First-principles data

[LDA] Li2TaNbO6 (space group R3), R3 order with 40% unlike pairs: energy relative to the R3 ordering with 70% unlike pairs = 122.6 meV per atom